{"formula": "SiO2 on 4H-SiC(1-100)", "case": "C atom (bonded to 1 O at 1.52 Å and 3 Si at 1.89 to 1.93 Å; 2.1 Å from the defect's centre; 0.3 Å into the 4H-SiC from the interface) at interstitial H (charge +1; 1.3 Å into the amorphous SiO2 from the interface) in a stack", "xc": "r²SCAN ΔSCF on HSE06 geometries", "remark": "atoms' shifts narrowly missed their lab check; one small model of the interface", "C 1s CLS vs. the mean BE inside defect-free 4H-SiC [eV]": 2.77}